PBEsol predicts that Mg₂Cd₂STe₃ [Pmm2] has a lowest zone-center optical phonon frequency (negative if imaginary) of 35.46 1/cm.
PET-OMAD-S (machine-learned potential) gives Li₄CaSb₂ [R3̄m] a lowest zone-center optical phonon frequency (negative if imaginary) of 67.77 1/cm.